First-principles data

crystal, symmetry, case, functional, hydrolysis energy (forming NH₃) [eV per H₂O]
hexagonal ScZrN, No. 187, anion: N, DFT (r2SCAN), -3.97
rhombohedral Sc₅Ti₃N₈, No. 166, anion: N, DFT (r2SCAN), -1.50
Hf4FeN2, Cmcm, anion: N, DFT (r2SCAN), -2.74